First-principles data

Q: What does HSE06 give for N on O's site next to Y on Zr's site in HfZrO4 (Pc) (polar orthorhombic phase, Hf and Zr in alternate (001) planes, charge +1, spin 1/2, on the O site with 2 Hf and 1 Zr at a mean 2.11 Å, about C1 symmetry, nucleus: N with 1 O at 1.36 Å, 2 Hf at 2.16 to 2.23 Å and 1 Y at 2.62 Å, part of the defect and with the most spin)?
A: The a_iso(¹⁴N) is 21.4 MHz, the dipolar hyperfine coupling T of ¹⁴N (A∥ = A_iso + 2T) is 34.8 MHz, the CQ(¹⁴N) is -6.88 MHz, the asymmetry parameter of the electric-field-gradient (EFG) tensor is 0.49, the Voronoi atomic spin population ρ is 0.673 electrons and the s-projected spin magnetization within the atom's PAW sphere is 0.016 electrons.

Q: What does HSE06 ΔSCF give for an added O atom (bonded to 1 Si at 1.59 Å and 1 Ge at 1.87 Å with an angle of 123°; 0.3 Å into the Si0.75Ge0.25 from the Si0.75Ge0.25/SiO2 interface at the channel's upper face) at a Si dangling bond (backed by one Ge, one O and one Si) with added O (charge +1; 0.2 Å into the Si0.75Ge0.25 from the Si0.75Ge0.25/SiO2 interface at the channel's upper face) in a stack of HfO2/SiO2 gate stack on Si0.75Ge0.25(001) biaxially strained to Si (remark: atoms' shifts narrowly missed their lab check; one small model of the interface; the alloy is an ordered stand-in; the defect has rebonded away from its first site; includes this model's interface dipole)?
A: The O 1s BE shift vs. the mean BE inside defect-free a-SiO2 on the channel's top surface is -1.21 eV.

Q: What does r2SCAN+rVV10//rev-vdW-DF2 give for solid Y(C10H10F7O2)3(bipy) (C10H10F7O2 has SMILES CC(C)(C)C(=O)C=C([O-])C(F)(F)C(F)(F)C(F)(F)F) (molecular crystal, space group P21/c, 4 formula units per primitive cell, hypothetical packing copied from the Dy analogue) (remark: the same calculation in rev-vdW-DF2 missed its lab check on differences between like compounds)?
A: The magnitude of the static lattice energy (vibrations neglected) is 219.1 kJ mol⁻¹ and the sublimation enthalpy at 298 K from the static energy with a −2RT correction is 214.2 kJ mol⁻¹.

Q: What does r2SCAN+rVV10 give for the removal of one surface atom as CuBr2(g) on Br-covered Cu(111) at a coverage of 18.2 Br atoms/nm², starting from the clean surface (0.66 nm² supercell) (remark: not checked against measurements; a lower structure may exist; a rebuilt layer, which a real surface needn't reach; an upper bound)?
A: The minimum removal energy over the sites sampled, any ligands coming from the surface is 1.70 eV.

Q: What does DD-PBE0 on HSE06 geometries give for a Ca_{Al}-N_{O} pair in corundum (aluminum(III) oxide) (charge +1, spin 1/2, about C1 symmetry, nucleus: O with 4 Al at 1.82 to 2.02 Å, 2.71 Å from the atom with the most spin) (remark: this charge is never the stable one)?
A: The ¹⁷O A_iso is -5.13 MHz, the ¹⁷O dipolar hyperfine coupling T (A∥ = a_iso + 2T) is -3.81 MHz, the CQ(¹⁷O) is 2.75 MHz and the Voronoi atomic spin population ρ is 0.021 electrons.

Q: What does rev-vdW-DF2 give for the band of the umbrella of CH3 bonded to O (one mode per cell) at the reacting site before the step OMe* → O* + CH3* (earlier: OMe is adsorbed alone) on bare molybdenum (110) substrate (1.1 nm² surface cell) (remark: not checked against measurements)?
A: The surface-normal component of the infrared intensity per cell is 3.4 km/mol.

Task: estimate the rev-vdW-DF2 result for TaI5(ads) → TaI4(ads) + I(ads) on TaSi2(10-12) (Si termination, Ta precoverage 17.7 nm⁻²) (supercell area of 1.53 nm²) (remark: this method missed its lab check on clean surfaces' barriers; the layer has a lower arrangement that the search missed; the surface itself rearranges; only an estimate, as no saddle converged; a reactant or product has no intact minimum).
Answer: ETS − E(gas-phase reactant) -7.94 eV

Q: What does r2SCAN+rVV10 on rev-vdW-DF2 geometries give for an ordered monolayer of the alcohol C8H18O (R-OH → RO* + ½ H2, R = octyl) on unmodified TiN (100) surface (3.2 molecules per square nanometre, with 2 in the computational cell) (remark: this kind of calculation missed its lab check; such changes were mostly too negative)?
A: The work function shift ΔΦ on coating is 0.48 eV.

Task: estimate the HSE06+D3(BJ) result for the oxygen interstitial (O_i) in the vicinity of the monolayer WSe2/a-HfO2 interface (0.1 Å into the monolayer WSe2 from interface 1, bonded to 1 Hf + 1 Se at charge 0, bonded to 3 Hf at charge -2) (remark: one site in one model; a metastable level; includes a wider rearrangement of the stack; not converged with the cell's size; this method missed its lab check).
Answer: CTL (0/-1) referenced to the VBM of single-layer WSe2 0.73 eV, thermodynamic (0/-1) charge-state transition level below the CB minimum of single-layer WSe2 1.02 eV, 0/-1 trap level above the valence band edge of amorphous HfO2 3.09 eV and (0/-1) charge transition level below the CBM of amorphous HfO2 2.46 eV

Task: estimate the r2SCAN+rVV10 result for polar orthorhombic Hf0.5Zr0.5O2 (space group 29) with a cation-site Ti fraction of 12.5% ((111) film, +2% biaxial strain, one Hf14Zr14Ti4O64 SQS).
Answer: Bader charge of Ti (average) 2.36 e, Bader charge of Hf (average) 2.73 e, Bader charge of Zr (average) 2.69 e and Bader charge of O (average) -1.33 e

Q: What does r2SCAN+rVV10 give for the band of the antisymmetric Mo-F stretch of F bonded to Mo (the lower in wavenumber of 2 such; one mode per cell) at the reacting site after the step MoF6 → MoF5* + F* on bare Ir(111) (1.0 nm² cell) (remark: not checked against measurements; the product may have lower forms)?
A: The surface-normal component of the infrared intensity per cell is 0.0 km/mol.

Task: estimate the optB86b-vdW result for a heterobilayer with PtS2 on top of polar CuInP2S6 (cells: √3×√3 on 1×1, rotation: 30°, strained to fit: polar layer, its dipole: toward PtS2, its contact side: with Cu) (remark: not checked against measurements; this method probably binds layers somewhat too strongly).
Answer: interlayer adhesion energy 23.26 meV Å⁻²